We ran BEEF-vdW on As substituting for Se in TiPt2S5Se (space group P3m1) (1 in 4) (remark: doubtful: it relaxed to a cell whose proportions differ from the given one's by over 8%) and found that its calculated gap between filled and empty levels is 0.000 eV.
When Ge-site W (WGe) in pyrite-type GeN$_{2}$ (on 1 of 8 sublattice sites) is calculated with DFT-PBEsol, the calculated gap between filled and empty levels is 0.088 eV.
We ran DFT (LDA) on Hf substituting for Cu in MgCu2SiS4 (space group Pmn21) (1 in 8) and found that its calculated gap between filled and empty levels is 0.133 eV.
We ran vdW-DF on Cd$_{3}$Zn$_{2}$S$_{3}$Te$_{2}$ (space group Cm) and found that its calculated gap between filled and empty levels is 0.000 eV.
When Bi substituting for Se (next to 2 Pb and 4 Sn) in PbSnSe2 (space group P-1) (1 in 12) is calculated with DFT (LDA), the calculated gap between filled and empty levels is 0.000 eV.
We ran HISS on neutral Ga on the Bi site (GaBi) in Ga$_{2}$BiSbO$_{8}$ (space group Cmmm) (48 atoms/cell) and found that its calculated gap between filled and empty levels is 2.778 eV, its net spin moment of the cell is 2 μB and its largest spin moment on one atom is 0.847 μB.
We ran DFT-PBEsol on Li-site Ni (NiLi) in LiSO$_{3}$F (space group C2/m) (on 1 of 8 sublattice sites) and found that its calculated gap between filled and empty levels is 0.304 eV.
We ran SCAN+rVV10 on O-site As (AsO) (3-fold site) in baddeleyite-type HfO$_{2}$ (on 1 of 16 sublattice sites) and found that its calculated gap between filled and empty levels is 1.033 eV.
We ran hybrid DFT (HSE06) on P-site Si (SiP) in Th$_{3}$P$_{4}$ (space group I$\bar{4}$3d) (on 1 of 16 sublattice sites) and found that its calculated gap between filled and empty levels is 0.000 eV.
When N-site C (CN) in In$_{4}$NAs$_{3}$ (space group P$\bar{4}$m2) (on 1 of 4 sublattice sites) is calculated with hybrid DFT (HSE06), the calculated gap between filled and empty levels is 0.000 eV.
When P-site Ge (GeP) (site 1 of 3) in Ga$_{6}$Al$_{2}$N$_{5}$P$_{3}$ (space group Pm) (on 1 of 6 sublattice sites) is calculated with TM, the calculated gap between filled and empty levels is 0.000 eV.
When Be$_{2}$Hg$_{5}$Te$_{7}$ (space group Cm) is calculated with DFT-PBEsol, the calculated gap between filled and empty levels is 0.000 eV.